Calculated properties

| crystal | space group | system | method | remark | result |
|---|---|---|---|---|---|
| single Cr atom on freestanding pristine monolayer 1H-TaS2 | - | - | RPBE on rev-vdW-DF2 geometries | not checked against measurements; assumes that the spin changes freely | penetration barrier through the sheet from the landing site 3.15 eV |
| rock salt Al0.67Sc0.33N with Mg on 2.08% of the cation sites and O on 2.08% of the anion sites | - | stress-free, one quasi-random Al31Sc16MgN47O cell | PBEsol | not checked against measurements | unit-cell parameter a 4.216 angstrom |
| gas-phase reaction LaCp2(SiMe3) → LaCp2 + SiMe3 | - | - | a collision-limit estimate on CCSD(T)//PBE0-D3(BJ) | not checked against measurements; a large T1 diagnostic | log10 of an upper bound on the high-pressure rate constant in s⁻¹ at 200 °C -7.9; log10 of an upper bound on the high-pressure rate constant in s⁻¹ at 300 °C -3.3; log10 of an upper bound on the high-pressure rate constant in s⁻¹ at 400 °C 0.0 |
| Cu2O(100) with 5.6 bridging OH per nm² (a model of copper's native oxide) versus amorphous SiO2 with 4.1 OH per nm² | - | initial uptake of MoOCl4 with no inhibitor, precursor at 10 Pa | transition-state theory on rev-vdW-DF2//r²SCAN+rVV10 (no better than guessing on published processes) | this method missed its lab check on sticking probabilities; first steps on ideal surfaces, not a film's selectivity; one patch of a glass that a learned potential made; the slab has a lower form; this approach missed its lab check on selectivity; uptake on oxidised Cu may be too high | lg of the uptake rate on surface-oxidised Cu relative to that on SiO2, at 250 °C 2.3; lg of the uptake rate on surface-oxidised Cu relative to that on SiO2, at 400 °C 2.9; lg of the uptake rate on surface-oxidised Cu relative to that on SiO2, at 550 °C 3.2 |
| 1.56 at.% B-substituted Ge (Fd-3m, impurity density 6.8×10²⁰ cm⁻³) | - | periodic arrangement of neutral dopant atoms, undoped bulk r2SCAN cell dimensions, without spin-orbit coupling, E_CBM evaluated at L | HSE06 on r²SCAN geometries | this method missed its lab check; the band edge that is followed isn't the host's outermost in this method | calculated change in E_g with doping (host-like valence edge to host-like conduction edge) -0.051 eV |
| amorphous InGaZnO4 of low density (4.75 g/cm³) | - | O atom (bonded to 1 In and 2 Ga; 2.97 Å from the defect) at an O vacancy (charge +2; the missing O was bonded to 2 In and 1 Ga; nearest metals In at 1.9 Å, In at 2.5 Å, Ga at 2.7 Å, Ga at 3.4 Å and In at 3.8 Å) | LAK on r²SCAN geometries | such values missed their lab check; a learned potential made the glass | ¹⁷O quadrupole coupling constant (C_Q) 4.30 MHz |
| the gas-phase reaction La(OiPr)3 → La(OH)(OiPr)2 + propene | - | - | ωB97M-V//PBE0-D3(BJ) | not checked against measurements | enthalpy change of the reaction at 298 K 63.1 kJ mol⁻¹; G(products) − G(reactants) at 298 K and 1 bar 8 kJ mol⁻¹; G(products) − G(reactants) at 500 K and 1 bar -31 kJ mol⁻¹; G(products) − G(reactants) at 700 K and 1 bar -72 kJ mol⁻¹ |
| beta-silicon nitride | - | O(i), total magnetic moment 0 μB for q = 0 and 1 μB for q = -1 | HSE06 | a lower electronic state was found; one charge is never the lowest (negative U); from an extrapolated curve; such values missed their lab check | reorganisation energy λ for q = -1, starting at the q = 0 equilibrium geometry 3.94 eV; Huang–Rhys S of the final charge state -1 after a vertical transition at the geometry of charge state 0 69 |
| unsupported (001) nanosheet comprising 6 cationic layers of antipolar Pbca-HfO2 | - | top and bottom surfaces each with 5 H2O added per 52 Å², Miller indices of the 10.0 × 5.2 × 5.0 Å cell | r²SCAN on r²SCAN+rVV10 geometries | not checked against measurements | total energy referenced to the bulk monoclinic (P21/c) crystal and isolated H2O molecules at T = 0 K -21.6 meV per cation; polymorph energy of the bulk from which the slab was cut, measured from the monoclinic (P21/c) bulk 44.1 meV per cation |
| H-covered (000-1) surface of the 4H polytype of SiC, with bilayer steps | - | reaction Al(CH3)3(g) + H* → Al(CH3)2* + CH4(g) (exchange with a surface group; the two bonds swap partners) at a surface Si atom at a step's edge, 2.62 nm² surface cell | ωB97M-V//r²SCAN+rVV10 with a CCSD(T) cluster correction | not checked against measurements | E_a from the adsorbed state 2.06 eV; TS energy vs. separated reactants 1.30 eV; reverse reaction barrier relative to the adsorbed product state 1.69 eV; overall reaction barrier, maximum energy rise from any state to a subsequent state, including product desorption 2.06 eV |
| gas-phase reaction AuMe(NH3) → AuMe + NH3 | - | - | a collision-limit estimate on r²SCAN-D4//PBE0-D3(BJ) | not checked against measurements | log10 of an upper bound on the high-pressure rate constant in s⁻¹ at 200 °C 3.6; log10 of an upper bound on the high-pressure rate constant in s⁻¹ at 300 °C 5.9; log10 of an upper bound on the high-pressure rate constant in s⁻¹ at 400 °C 7.6 |
| β-gallium(III) oxide | C2/m, monoclinic | Ca(Ga), q = -1 defects on Ga(oct) sites at 1E20/cm³, excl. free-carrier scattering, directional avg. | HSE06 (partly with r²SCAN force constants) + T-matrix and Boltzmann transport | the same calculation in r2SCAN missed its lab check on dopants that give free carriers; the defect's scattering is probably a little low | lattice thermal conductivity at 300 K with a boundary scattering length of 20 nm 5.23 W/(m·K); lattice thermal conductivity at 300 K with a boundary scattering length of 100 nm 8.22 W/(m·K); lattice thermal conductivity at 300 K with a boundary scattering length of 1000 nm 12.2 W/(m·K) |
| the gas-phase dissociative ionization e⁻ + Ni(C2H4)(CO) → Ni(CO) + C2H4⁺ + 2 e⁻ | - | - | r²SCAN-D4//ωB97X-D3(BJ) | not checked against measurements | thermochemical threshold at 0 K 12.17 eV |
| the gas-phase silylation Mo(CH2CHCH2)Cp(CO)2 + SiH4 → Mo(CH2CHCH2)(SiH3)(CO)2 + CpH | - | - | PW6B95-D3(BJ)//ωB97X-D3(BJ) | not checked against measurements; the saddle lies below the separated products | enthalpy of activation at 298 K (singlet pathway, from separated reactants) 226.5 kJ mol⁻¹ |
| amorphous In-Ga-Zn oxide (In:Ga:Zn = 1:1:2) | - | O vacancy (charge +1; the missing O was bonded to 1 In, 1 Ga and 1 Zn; nearest metals Ga at 1.6 Å, In at 2.0 Å, Zn at 2.4 Å, Zn at 3.2 Å and Zn at 3.3 Å) | HSE06 | not checked against measurements; a learned potential made the glass | energy with respect to the mean of the two adjacent charge states (positive means this state is never stable) 0.33 eV |
| single Ru adatom at a triangular-microfacet step edge (B step) on the (111) face of Cu | - | - | transition-state theory on RPBE with r²SCAN+rVV10's prefactor | the same calculation in r2SCAN+rVV10 missed its lab check on barriers; the adatom is metastable, as it's lower once it enters or rearranges the surface; the prefactor is assumed, and may be tenfold off; only a scale, as the barrier is under 3 kT | single-path rate of adatom descent at the step via atomic exchange at 25 °C 1e+12 s⁻¹; single-path rate of adatom descent at the step via atomic exchange at 100 °C 1.1e+12 s⁻¹; single-path rate of adatom descent at the step via atomic exchange at 250 °C 1.1e+12 s⁻¹; single-path rate of adatom descent at the step via atomic exchange at 400 °C 1.2e+12 s⁻¹ |
| α-cristobalite SiO2(101) with 2.4 OSiMe3 and 2.4 OH per nm² | - | surface C atom (bonded to 3 H, and to O of the adsorbate; 1.3 Å below the adsorbate-free surface's top heavy atom) beside reacted RuO4 (turned into CH3O4Ru (with CH3 from the slab, on Si)), coverage 0.61 per nm² | r²SCAN ΔSCF on r²SCAN+rVV10 geometries | its lab check passed, but had no case like this; one of several forms of this termination; other products may be lower | carbon 1s ionisation energy referred to the adsorbate-free surface's vacuum level after calibration against a single measured line 291.19 eV |
| monoclinic rhodium(III) iodide | C2/m, monoclinic | - | optB88-vdW//rev-vdW-DF2 | not checked against measurements | formation energy per atom (from solid Rh and I₂ gas) -0.62 eV atom⁻¹ |
| amorphous In-Ga-Zn oxide (In:Ga:Zn = 2:1:1) | - | In atom (bonded to 5 O; 3.10 Å from the defect) at an O vacancy holding two H (charge 0; as two H on metals; the missing O was bonded to 3 In and 1 Zn; nearest metals In at 2.0 Å, In at 2.2 Å, In at 2.3 Å, Zn at 3.1 Å and Ga at 3.6 Å) | r2SCAN | such values missed their lab check, which had only other elements; a learned potential made the glass; the sign means little, as η is near 1 | ¹¹⁵In C_Q -166 MHz; EFG tensor asymmetry 0.92 |
| the gas-phase dissociative ionization e⁻ + PdH → Pd⁺ + H + 2 e⁻ | - | - | CCSD(T)//ωB97X-D3(BJ) | not checked against measurements; includes a large, rough spin-orbit shift | thermochemical threshold at 0 K 10.57 eV |
| polar o-Hf0.5Zr0.5O2 with 6.25% of the cations replaced by Ca and 3.12% of the O sites left vacant as compensation | - | (111) layer biaxially strained by +2%, one Hf15Zr15Ca2O62 quasirandom cell, no configurational averaging | LDA | not checked against measurements | unit-cell parameter a 5.225 angstrom; cell length b 5.046 angstrom; lattice parameter c 5.085 angstrom |
| reaction Mo(PhMe)* → Mo(cyclo[C(CH2)CHCHCHCHCH])* + H* on Mo(110) | - | - | harmonic transition-state theory on RPBE//rev-vdW-DF2 | - | log10(k_f/s⁻¹) at 200 °C 8.5; log10(k_f/s⁻¹) at 300 °C 9.2; log10(k_f/s⁻¹) at 400 °C 9.8; log10(k_rev/s⁻¹) at 300 °C, per site at unit coverages 3.6 |
| diffusion of the N vacancy along the (0001) twin boundary in WC-type TaN | - | - | r2SCAN | not checked against measurements | migration barrier E_m, [11-20] direction 4.20 eV; migration barrier E_m, [-1100] direction 4.20 eV; migration barrier along the easiest direction, referenced to bulk -0.11 eV; migration barrier in the easiest direction minus the bulk's, plus the segregation energy -1.88 eV |
| c-boron nitride | - | F(i), at the global minimum of its migration energy profile | PBEsol | depends on the cell's size; not checked against measurements | isotropic elastic dipole in charge state -1 with the Fermi level at the VBM (positive for lattice expansion) 28.3 eV |